Formula  Symmetry  Case  Functional  Remark  Result
the reaction C6H6* → cyclo[CCHCHCHCHCH]* + H* on Si-terminated tetragonal WSi2(112) precovered with 14.5 Si per nm²  -  1.24 nm² cell  harmonic transition-state theory on RPBE//rev-vdW-DF2  the surface itself rearranges; the layer rearranges into a lower form than its reference; the search may have missed a lower arrangement of the layer  log10 of the reverse rate constant in s⁻¹ at 300 °C, per site at unit coverages -3.2
amorphous HfO2 with 6.7 OH per nm², then modified (OH replaced by F: 3.3 per nm²)  -  recoil ejection of F from the surface, kick along the outward normal to the F atom, which has 2 F-Hf bonds to the surface and lies 1.93 Å below the highest atom, 1.19 nm² cell at 0 K  r2SCAN molecular dynamics  not checked against measurements; a learned potential made the glass  estimated outward kinetic energy of the ejected F atom after a recoil of 10.98 eV 1.68 eV
a-CaMgSi2O6  -  reaction Ca-O + H2 → Ca-H + H-O of one molecule with one Ca-O bond, at one 2.45 Å bond picked for a low product, with the attacked Ca bonded to 5 O, and the leaving O to 1 Si, 1 Mg and 1 Ca at angles of 98° and 137° to the bond  r2SCAN+rVV10  this method missed its lab check on reaction energies; a learned potential made the glass; other bonds change too; the search is unsure in glasses with a metal  net reaction energy E_rxn (reference: molecule in vacuum and empty glass matrix, negative values favorable) 0.69 eV
S diffusion along the (20-21)[1-210] symmetric tilt grain boundary in hcp Ru  -  -  RPBE  the same calculation in r2SCAN missed its lab check  Q along [1-210] (formation + migration) 1.96 eV; Q along [10-1-4] (formation + migration) 3.83 eV; activation energy in the easiest direction minus the bulk value -0.81 eV; minimum Q_gb plus segregation energy, relative to lattice diffusion -2.23 eV
parallel-plate capacitor of wurtzite-type Al0.67Sc0.33N(0001) with both Pt(111) plates grounded  -  8 cation planes thick, ordered alloy with zigzag chains of the rarer cation, fcc Pt strained to fit the film, abrupt single-domain model, with Sc in place of all the outermost cations at its top interface, polarized toward the top interface  r2SCAN+rVV10  not checked against measurements  ΔΦ_Bn (top interface, vs. stoichiometric interface) 0.85 eV
hydroxylated MgO(111) (13.1 bridging OH/nm²)  -  Mg atom (in C5H5MgO3; bonded to C, and to 3 O of the surface) of the adsorbed product of the step O-Mg(C5H5)* + O3 → O-Mg(C5H5O3)* (earlier: MgCp2 binds at O-H and loses Cp as CpH), coverage 1.09 per nm²  PBEsol ΔSCF on r2SCAN+rVV10 geometries  not checked against measurements; the product may have lower forms  Mg 2p3/2 binding energy shift with respect to the Mg atom bonded to 10 C in MgCp2 vapour -4.45 eV
Cu substituting for Si at the coincidence interface of Si-terminated CoSi2(111) with N-terminated wurtzite AlN(000-1)  -  most stable site, one solute atom per 1.10 nm², matched at 9:13 surface cells, rotated by 13.9°, AlN strained by 0.7% and 0.7%  r2SCAN  an idealized interface, with no sites tried inside the AlN  atomic volume of the Cu solute (Voronoi) 13.2 Å³
gaseous Si(NCO)  -  name: (isocyanato)silicon  binary-encounter-Bethe (BEB) theory on G0W0 levels//ωB97X-D3(BJ)  not checked against measurements  electron-impact ionization rate constant (Maxwellian EEDF, T_e = 2 eV) 6e-16 m³/s; electron-impact ionization rate constant (Maxwellian EEDF, T_e = 3 eV) 3.2e-15 m³/s; electron-impact ionization rate constant (Maxwellian EEDF, T_e = 5 eV) 1.5e-14 m³/s; electron-impact ionization rate constant (Maxwellian EEDF, T_e = 10 eV) 6.5e-14 m³/s
gaseous CHCl2I  -  name: dichloroiodomethane  binary-encounter-Bethe (BEB) theory on G0W0 levels//ωB97X-D3(BJ)  not checked against measurements  total electron impact ionisation cross-section at 12 eV 0.772 Å²; total electron impact ionisation cross-section at 15 eV 2.90 Å²; total electron impact ionisation cross-section at 20 eV 6.38 Å²; total electron impact ionisation cross-section at 30 eV 10.9 Å²; total electron impact ionisation cross-section at 50 eV 14.0 Å²; total electron impact ionisation cross-section at 70 eV 14.3 Å²
surface reaction CH3C(C)CH* → CH3CC* + CH* on θ-phase CuAl2(101) (Al/Cu termination)  -  -  rev-vdW-DF2  -  C–C distance at the transition state (breaking bond) 2.13 angstrom; TS imaginary mode frequency with a frozen slab (absolute value) 298 cm^-1; q_ads(TS), net Bader charge -3.70 e; ZPE(TS) − ZPE(reactant state) -0.09 eV
adlayer of atomic Ni on Ni/Si-terminated NiSi(010) (axes b < a < c)  -  1.16 nm² cell  r2SCAN+rVV10//rev-vdW-DF2  not checked against measurements; the surface itself rearranges; lies above a mixture of thinner and denser layers in rev-vdW-DF2; may be far too high, as forms that rebuild the surface were set aside  average formation energy per adsorbed species at 13.9 per square nanometre, referred to solid nickel 0.00 eV
bimolecular gas-phase exchange Co(CH2CHCH2)(CO)3 + SiH2I2 → CoI(CO)3 + SiH2ICH2CHCH2  -  -  ωB97M-V//ωB97X-D3(BJ)  not checked against measurements  enthalpy change of the reaction at 298 K -41.9 kJ/mol; Gibbs free energy of reaction at 100 °C and 1 bar -62.2 kJ/mol; Gibbs free energy of reaction at 200 °C and 1 bar -66.7 kJ/mol; Gibbs free energy of reaction at 300 °C and 1 bar -71.2 kJ/mol; Gibbs free energy of reaction at 400 °C and 1 bar -75.6 kJ/mol
CH3NCH(ads) → CH3N(ads) + CH(ads) on mixed-terminated (Co/Si) CoSi2(110)  -  -  harmonic transition-state theory on rev-vdW-DF2  this method missed its lab check on barriers  log10 of the forward rate coefficient in s⁻¹ at 200 °C 2.4; log10 of the forward rate coefficient in s⁻¹ at 300 °C 4.2; log10 of the forward rate coefficient in s⁻¹ at 400 °C 5.4; log10 of the reverse rate constant in s⁻¹ at 300 °C, per site at unit coverages -0.6
amorphous 1:3:2 indium-gallium-zinc oxide  -  Ga atom (bonded to 4 O; 3.48 Å from the defect) at interstitial H (charge -1; as H on metal; nearest metals In at 1.8 Å, In at 2.3 Å, Ga at 2.4 Å, Ga at 2.7 Å and Ga at 3.1 Å)  r2SCAN  such values missed their lab check; a learned potential made the glass; usually not the lowest form at this charge; includes a lasting rearrangement of the glass  ⁷¹Ga C_Q -12.4 MHz; electric-field-gradient (EFG) asymmetry η 0.49
aqueous conversion of [La(C6H6O7)(H2O)7]⁺ (capped square antiprismatic, singlet, ligand bound by 2 carboxyl O, protonated at alcohol O and carboxyl O) to [La(C6H6O7)(H2O)6]⁺ (dodecahedral, singlet, ligand bound by 2 carboxyl O, protonated at alcohol O and carboxyl O)  -  balanced by liquid water; ligand, in any protonation state: citrate  r2SCAN-D4/SMD//B3LYP-D4 with no outer waters  not checked against measurements  standard ΔG at 25 °C -11.4 kJ/mol
AlIr  Pm-3m, #221  Ta substituting for Ir at the (110) antiphase boundary, with a shift of 1/2[1-11], after sliding sideways from the ideal structure  PBEsol on r2SCAN geometries  not checked against measurements; the guest's magnetic state differs between sites  E_seg at the site nearest the fault plane, negative for binding -1.194 eV
hydroxylated bixbyite Y2O3(111), with 3.1 bridging OH per nm²  -  reaction O-H* + InMe3 → O-InMe2* + CH4 (first ligand exchange), 1.94 nm² cell  RPBE//r2SCAN+rVV10  r2SCAN+rVV10 missed its lab check on barriers  forward reaction barrier from the adsorbed state 0.93 eV; E_TS relative to separated reactants 0.51 eV; E_b,rev referenced to the adsorbed products 1.29 eV
initially bare Rh(111), after adsorbing 1.3 Br per nm²  -  0.75 nm² cell  r2SCAN+rVV10  its electronic state is in doubt; r2SCAN+rVV10's magnetism here may be an artefact; this method missed its lab check on level shifts  electron work function 5.08 eV; ΔΦ relative to the unmodified surface -0.17 eV
clean aluminum (111) surface  -  ordered monolayer of the carboxylic acid C19H38O2 (R-COOH → RCOO* + ½ H2, R = octadecyl)  optB88-vdW on rev-vdW-DF2 geometries  this kind of calculation missed its lab check  packing density with the lowest energy per molecule among 3.63, 4.15 and 4.84 4.15 molecules/nm²
interstitial oxygen near the interface between amorphous HfO2 and the underlying amorphous InGa3Zn2O8  -  0.7 Å into the amorphous HfO2 from interface 1, bonded to 2 O at charge +2, bonded to 2 Hf + 2 Zn at charge -2  TASK  one site in one model; includes a wider rearrangement of the stack; not converged with the cell's size; the same calculation in HSE06 missed its lab check  effective U for charge state +1 0.45 eV; effective U for charge state 0 0.66 eV; effective U for charge state -1 -0.56 eV
interstitial oxygen near the interface between amorphous Al2O3 and the underlying amorphous InGaZn4O7  -  5.1 Å into the amorphous Al2O3 from interface 1, bonded to 3 Al at charge 0, bonded to 3 Al at charge -2  r2SCAN  one site in one model; the defect moves or rebonds away from this site; the same calculation in HSE06 missed its lab check  0/-1 trap level above the valence band edge of amorphous InGaZn4O7 0.73 eV
TiO2(001) (anatase, hydroxylated, terminal OH at 4.7 nm⁻²)  -  C atom (in C6H18N3Zr; bonded to 3 H and N; one of 6 alike) of the adsorbed product of the step O-H* + Zr(NMe2)4 → O-Zr(NMe2)3* + HNMe2, coverage 0.78 per nm²  r2SCAN+rVV10  the real surface's full reconstruction is left out; the product may have lower forms  length of the shortest carbon–hydrogen bond 1.09 angstrom; largest bond length d(C–H) 1.10 angstrom; r(C-N) 1.46 angstrom; vertical offset Δz from the highest non-H atom of the pre-adsorption surface 1.1 angstrom
clean GaAs(110)  -  reaction Ga(CH3)3(g) → Ga(CH3)2* + CH3* (dissociative adsorption; Ga(CH3)2 goes to the As atom and CH3 to the Al atom) at two bonded surface atoms (bare Al and bare As), 1.35 nm² cell  r2SCAN+rVV10  -  formed Ga-As bond length in the final state (FS) 2.43 angstrom; formed C-Al bond length in the final state (FS) 1.96 angstrom
AlNTi2  P6_3/mmc, #194  chlorine trapped by the titanium vacancy, Cl next to 3 Ti, one Al atom moved from its own site to a site of Ti  r2SCAN  rough, from a coarse k-mesh  Ω_rel 3.1 Å³